formula & theory & surface energy σ [J m-2] & critical Δμ for surface clearing [eV] & average surface stress [N/m] & phase-boundary distance [eV] & segregation energy (E$_{segr}$) [eV] \\
\hline
B-doped Si(001) with +3% applied strain in As ambient (Δμ_As = −0.06 eV) & r2SCAN & 0.581 & -0.908 & 2.01 & 0.79 & 0.122 \\